First-principles data

We ran r²SCAN on orthorhombic Fe14IrMn in Cmmm, orthorhombic and found that its average Mn Bader charge is 0.38 e, its average Fe Bader charge is 0.07 e and its average Ir Bader charge is -1.33 e.
We ran r²SCAN on monoclinic Pd3Rh2Ti4 in C2/m, monoclinic and found that its density of states at the Fermi level is 0.79 per eV per atom.
We ran r²SCAN on SrLa2Ir in R3m and found that its plasma energy is 2.64 eV, its rms electron group velocity at EF is 3.73 ×10⁵ m/s, its product of electrical resistivity ρ and carrier mean free path λ is 27.7 ×10⁻¹⁶ Ω m², its smallest principal plasma frequency is 2.61 eV, its maximum Drude plasma frequency is 2.70 eV and its ρλ along the most favorable axis is 26.0 ×10⁻¹⁶ Ω m².
When VCoGa in P63/mmc is calculated with r²SCAN, the color coordinate L* is 82, the CIELAB a* (+ red, − green) is 2, the b* is 11 and the C* (CIELAB color) is 11.
We ran r²SCAN on Pt2Zn in Pnma and found that its unscreened intraband plasma energy is 3.87 eV, its lowest principal unscreened plasma frequency is 3.39 eV, its lowest-energy plasmon is 22.95 eV, its −Re(ε)/Im(ε) at a wavelength of 633 nm is 0.42, its solar absorptance αs (opaque) is 33 % and its T_vis of a 10 nm film is 18 %.
When Ca2RhIn6 in P-3m1 is calculated with r²SCAN, the ΔEf is -0.45 eV atom⁻¹.
We ran r²SCAN+rVV10 shifted to the HSE06 gap on Rb2Na2PaSe4 in C2/m and found that its long-wavelength limit of the optical refractive index n∞ is 2.04, its electronic contribution to the dielectric constant is 4.14, its refractive index at a wavelength of 589 nm is 2.11, its zero-frequency electronic birefringence Δn(0) is 0.086, its birefringence (λ = 589 nm) is 0.104 and its photon energy hν at the 1 per micron onset of direct absorption is 2.94 eV.
We ran r²SCAN+U on triclinic Cr2Fe3O24P6Sb in P1, triclinic and found that its K0 is 135 GPa.
When the 119Sn Mössbauer spectrum of orthorhombic BaBiSn in Cmcm, orthorhombic is calculated with r²SCAN+rVV10, the Sn isomer shift relative to CaSnO3 or SnO2 is 2.74 mm/s, the quadrupole splitting ΔEQ of Sn is 1.75 mm/s, the Vzz at the Sn nucleus is -21.0 ×10²¹ V/m² and the η of the EFG at Sn is 0.18.
We ran r²SCAN on monoclinic Cu3Ni in C2/m, monoclinic and found that its C11 is 311 GPa, its C12 is 108 GPa, its C13 is 122 GPa, its C22 is 279 GPa, its C23 is 153 GPa and its C33 is 266 GPa.
When orthorhombic Co2Hf3Ir in Cmmm, orthorhombic is calculated with r²SCAN, the net spin moment is 0.45 Bohr magnetons per atom.
We ran r²SCAN+U on monoclinic CoO10P2V2 in P2_1/c, monoclinic and found that its average Co Bader charge is 1.49 e, its average V Bader charge is 2.24 e, its average P Bader charge is 3.90 e and its average O Bader charge is -1.38 e.
When triclinic BCdLiO3 in P-1, triclinic is calculated with r²SCAN, the density of states effective mass for electrons is 0.48 m0, the NC (300 K) is 8.5e+18 per cm³, the energy separation between the two lowest conduction bands is 3.18 eV, the effective mass of a hole (m*h) is 4.3 m0, the density of states effective mass of holes is 7.3 m0 and the valence band effective density of states Nv at 300 K is 5e+20 per cm³.
We ran r²SCAN on tetragonal Ba2PdPt4Sn3 in P-4m2, tetragonal and found that its hyperbolic spectral bandwidth Δ(ħω) is 0.00 eV and its average interband dielectric loss factor ε″ over the 800–2500 nm band is 30.
When orthorhombic La5Pt2Si2 in Cmce, orthorhombic is calculated with r²SCAN, the density of states at the Fermi level is 0.90 per eV per atom.
We ran r²SCAN+rVV10 on orthorhombic BNO10Pb6 in Pmmn, orthorhombic and found that its theoretical Eg^dir (with SOC) is 2.51 eV.